DFT results

We ran DD-PBE0 on HSE06 geometries on the H interstitial in α-gallium nitride (charge 0, spin 1/2, about C3v symmetry, nucleus: Ga with 4 N at 1.94 to 1.96 Å, 3.8 Å from the atom with the most spin, mean of 3 alike) (remark: this charge is never the stable one) and found that its ⁶⁹Ga nuclear quadrupole coupling eQV_zz/h is 2.75 MHz and its spin density integrated over the atom's Voronoi cell is 0.002 electrons.